chlorine substituting for oxygen in amorphous indium gallium zinc oxide (In:Ga:Zn = 3:1:1) by HISS (remark: a learned potential made the glass; not checked against measurements; some of the neutral vacancies are shallow in r2SCAN, and may ionise in a larger cell) -> standard deviation over sites of the Fermi level, counted upwards from the conduction band minimum, at which the ion takes two electrons and parts into a neutral O vacancy and a distant ion (charge +1) 0.38 eV